First-principles data

When Cd3Zn3S2Te4 (P3m1, no. 156) is calculated with Stillinger-Weber (force field) (remark: without LO-TO splitting), the highest optical phonon frequency at Γ is 390 cm^-1. In experiments on unstrained Si (diamond, Fd-3m), the highest zone-centre phonon is 521 cm⁻¹ (Raman scattering). When Si (C2/m, no. 12) (+3.6% biaxial strain in the (010) plane, other dimensions held) is calculated with GFN1-xTB (tight binding) (remark: without LO-TO splitting), the highest optical phonon frequency at Γ is 401 cm^-1. When Mo3Pt12Al (P4/mmm, no. 123) is calculated with PET-OMat-S (machine-learned potential) (remark: without LO-TO splitting), the highest optical phonon frequency at Γ is 233 cm^-1. We ran PBEsol on Cs2SnCl2At2 (I4/mmm, no. 139) (remark: without LO-TO splitting) and found that its highest optical phonon frequency at Γ is 111 cm^-1. When Ni8Li3ZnGe4 (I4/mmm, no. 139) is calculated with MACE-MPA-0 (machine-learned potential) (remark: without LO-TO splitting), the highest optical phonon frequency at Γ is 440 cm^-1. We ran MACE-MPA-0+D3(BJ) (machine-learned potential) on C5H11NO2 (P2_1/c, no. 14) (at 4 GPa) (remark: without LO-TO splitting) and found that its highest optical phonon frequency at Γ is 3440 cm^-1. When C16H30Si2 (P-1, no. 2) (at 0.5 GPa) is calculated with r2SCAN+D3(BJ) (remark: without LO-TO splitting), the highest optical phonon frequency at Γ is 3138 cm^-1. We ran HSE12s on Nb3WAl2C2 (P3m1, no. 156) (remark: without LO-TO splitting) and found that its highest optical phonon frequency at Γ is 681 cm^-1. When Y2Ga4AlInN8 (Amm2, no. 38) is calculated with PET-OMat-S (machine-learned potential) (remark: without LO-TO splitting), the highest optical phonon frequency at Γ is 649 cm^-1. When Nb5Mo (P4/mmm, no. 123) is calculated with MACE-MPA-0 (machine-learned potential) (remark: without LO-TO splitting), the highest optical phonon frequency at Γ is 227 cm^-1. We ran r2SCAN on EuLi4P3 (P4/mmm, no. 123) (remark: without LO-TO splitting) and found that its highest optical phonon frequency at Γ is 471 cm^-1. When Ti3Co2PtSi3 (Cm, no. 8) is calculated with PET-OMat-S (machine-learned potential) (remark: without LO-TO splitting), the highest optical phonon frequency at Γ is 424 cm^-1.